Simulation summary

SiH2I adsorbate on the NiSi(111) slab with mixed Ni–Si termination and a pre-existing Cl adlayer of 6.9 atoms/nm², in-plane cell area 1.16 nm² by rev-vdW-DF2 => shortest bond from adsorbate Si to surface Si 2.34 Å, shortest bond from adsorbate Si to surface Ni 2.43 Å, shortest bond from adsorbate H to surface Ni 1.62 Å, longest Si-H bond length within the adsorbate 1.61 Å, Si-I bond length within the adsorbate 2.46 Å
SiH2I adsorbed on Si-terminated Mo3Si(110) precovered with 5.9 I per nm², 1.35 nm² cell by rev-vdW-DF2 => shortest bond from adsorbate Si to surface Si 2.31 Å, shortest bond from adsorbate Si to surface Mo 2.77 Å, shortest bond from adsorbate H to surface Mo 1.89 Å, longest Si-H bond length within the adsorbate 1.61 Å, Si-I bond length within the adsorbate 2.48 Å